## SrPt (space group Cmcm)
r²SCAN results
interband ε2 at 3 eV: 12
interband ε2 at 5 eV: 5.8

## MnPd3O8 (space group R-3m, No. 166)
r²SCAN results
mean combined spin moment of each Mn atom and the polarization it induces: 3 μ_B

## VFe2Co (space group F-43m, No. 216)
r²SCAN results
vanadium 3d density of states at the Fermi energy per eV per vanadium atom: 1.10
iron 3d density of states at the Fermi energy per eV per iron atom: 0.24
cobalt 3d density of states at the Fermi energy per eV per cobalt atom: 0.20

## BaNi2Si2 (space group P4/nmm, No. 129)
r²SCAN results
R at λ = 450 nm: 41 %
R at λ = 550 nm: 49 %
R at λ = 633 nm: 52 %
R at λ = 650 nm: 52 %